Computed values

According to rev-vdW-DF2 on r2SCAN+rVV10 geometries, the reaction Al-N + H2 → Al-H + H-N of one molecule with one Al-N bond in amorphous AlN (at one 1.9 Å bond picked as typical, with the attacked Al bonded to 4 N, and the leaving N to 4 Al at angles of 112°, 116° and 121° to the bond) (remark: the same calculation in r2SCAN+rVV10 missed its lab check on reaction energies; a learned potential made the glass; other bonds change too; the search is unsure in glasses with a metal; the attacked bond doesn't fully break) has an overall reaction energy from the free gas molecule and guest-free glass to the product (negative if downhill) of 0.70 eV.
At the r2SCAN on r2SCAN+rVV10 geometries level, an O atom (in C2H5O2; bonded to H and C) of reacted acetic acid (turned into C2H5O2 (with H from the slab, on Si)) on Si(111), with one H on each top Si atom (coverage 0.87 per nm²) (remark: other products may be lower) shows a ground-state Bader charge of O of -1.19 e, a Bader charge of O with the core hole (hole charge included) of -0.90 e and a ΔN_Bader of the adsorbate (core-hole state minus ground state, overestimates charge transfer) of 0.13.
According to HSE06 on r2SCAN+rVV10 geometries, monoclinic ZrO2 (P21/c) (film constrained in plane to the (111) net of the polar phase, biaxially strained by -1%, in its own energetically favored orientation) (remark: not checked against measurements; the monoclinic phase is strongly distorted) has an E_HOMO − E_HOMO(polar Pca2_1 film), anion-aligned of -0.18 eV and a ΔE_C relative to the polar Pca21 film (aligned at the anions) of 0.10 eV.
According to rev-vdW-DF2 with HSE06 band edges, the C_{N} defect in hexagonal boron nitride (using elemental reference phases for the atomic chemical potentials) (remark: not checked against measurements) has a ΔH_f (E_F = E_VBM + E_g/2) of 4.00 eV and a most stable charge state with the Fermi level at midgap of -1 e.
At the ωB97X-D3(BJ) level, the product complex of the gas-phase reaction Si(CH3)3(OCH3) + Si(OH)3(Si(OH)3) → Si(CH3)3(Si(OH)3) + Si(OH)3(OCH3) (singlet; second reactant: a molecular model of an oxygen vacancy, which is an Si-Si bond; surface modeled: silica) shows a r_Si–O (bond formed during the reaction) of 1.65 Å and a MBO of the Si–O bond that forms in the reaction of 1.05.
At the r2SCAN+rVV10//rev-vdW-DF2 level, Co(NO) adsorbed on a silicon-terminated CoSi2(111) slab precovered with 2.7 cobalt atoms per nm² (lateral cell area: 1.12 nm²) (remark: the same calculation in rev-vdW-DF2 missed its lab check on clean surfaces; may include the slab's own magnetism; the program warned about an electronic state) shows a formation energy referenced to solid Co and gas-phase NH3, H2O and H2 of 2.04 eV and a ΔΔE_ads vs. clean surface (positive = weaker binding) of 0.45 eV.
According to PW6B95-D3(BJ)//ωB97X-D3(BJ), the vapor-phase conversion of TiF4 to Ti(CH3N(CH3)NH)F3 by protonolysis with (CH3)2NNH2 (byproduct HF) (remark: the same calculation in ωB97M-V missed its lab check on transition metals' reaction enthalpies) has an enthalpy change from reactants to products at 298 K of 30.0 kJ mol⁻¹.
According to PBEsol, Rh self-diffusion along the coincidence interface of Rh(111) with O-terminated α-quartz SiO2(0001) (surface cell ratio 13:4, misorientation 13.9°, ε1 = -1.5% and ε2 = -1.5% in SiO2) (remark: the same calculation in r2SCAN missed its lab check; an idealized interface) has an E_f(V_Rh) of 0.45 eV.
According to harmonic transition-state theory on r2SCAN+rVV10//rev-vdW-DF2, the reaction COH* → OH* + C* on Sc/Si-terminated ScSi(010) (axes c < a < b) (remark: the same calculation in rev-vdW-DF2 missed its lab check on barriers; no saddle, as the path falls straight to the products) has a log10 of the reverse rate coefficient in s⁻¹ per surface site at 300 °C, for unit coverages of the reacting species of -2.6.
At the transition-state theory on optB88-vdW//r2SCAN+rVV10 level, the reaction HfCp(NMe2)3 → C11H22HfN3* + H* (by C-H scission; HfCp(NMe2)3 = (cyclopentadienyl)tris(dimethylamido)hafnium) at a full inhibitor layer of bis(dimethylamino)dimethylsilane (bound by SiMe2(NMe2)2 → SiC4H12N* + C2H6N*; 1.3 per nm²), less one molecule per cell, on bare W(110) slab (10 Pa gas pressure, 1.48 nm² cell) (remark: not checked against measurements; an unconfirmed saddle; assumes that the H is carried off; with estimated vibrations) shows a log10 of the net rate per site in s⁻¹ at 150 °C, ignoring competing reactions of 4.1, a log10 of the net rate per site in s⁻¹ at 250 °C, ignoring competing reactions of 4.1 and a log10 of the net rate per site in s⁻¹ at 350 °C, ignoring competing reactions of 3.8.
At the CCSD(T)//ωB97X-D3(BJ) level, the gas-phase dissociation SiH2(iPr) → SiH(iPr) + H (remark: not checked against measurements) shows a bond dissociation energy (BDE) at 0 K of 2.88 eV.
According to PBEsol on HSE06 geometries, a vacancy of Zr in ZrSiO4 (I41/amd) (charge -3, spin 1/2, about Cs symmetry, nucleus: Zr with 8 O at 2.13 to 2.28 Å, 4.59 Å from the atom with the most spin) (remark: this charge is never the stable one; the state is in doubt) has a ⁹¹Zr nuclear quadrupole coupling constant (NQCC) of -22.2 MHz and an integrated spin magnetization in the atom's Voronoi volume of -0.001 electrons.
According to BEEF-vdW on rev-vdW-DF2 geometries, an ordered monolayer of the carboxylic acid C3H6O2 (R-COOH → RCOO* + ½ H2, R = ethyl) on unmodified cobalt (0001) (packing density 5.44 molecules/nm², 2 per supercell) (remark: this kind of calculation missed its lab check; such changes were mostly too negative) has a work function difference (coated minus uncoated) of -1.42 eV.
According to HSE06, La-doped wurtzite Al0.75Sc0.25N with La on 4.17% of cation sites (stress-free, Al34Sc12La2N48 SQS supercell, one configuration) has a longitudinal acoustic velocity along c (open circuit) of 8.94 km/s.
According to HISS + one-dimensional multiphonon theory with HSE06 coupling, the Ir_{Ga} defect in indium gallium zinc oxide (InGaZnO4) (P2/m) (ordered cation arrangement, net magnetization 1 μB (q = +3), 0 μB (q = +2)) (remark: the repulsion is overstated; depends on where the coupling is taken; such values missed their lab check badly, and real capture can be far faster) has a direct NMP hole capture cross section, 300 K, charge state +2 of 2.7e-23 cm².
At the binary-encounter-Bethe (BEB) theory on Hartree-Fock orbitals with an ωB97M-V threshold level, gaseous RhCp(N2) (name: (cyclopentadienyl)(dinitrogen)rhodium) (remark: not checked against measurements; Hartree-Fock's electronic state may differ from DFT's; a ground state's spin is unsure) shows a total electron-impact ionization cross section at 50 eV of 18.1 Å², a total electron-impact ionization cross section at 70 eV of 19.3 Å², a total electron-impact ionization cross section at 100 eV of 19.0 Å², a total electron-impact ionization cross section at 200 eV of 15.4 Å², a total electron-impact ionization cross section at 500 eV of 9.22 Å² and a total electron-impact ionization cross section at 1000 eV of 5.64 Å².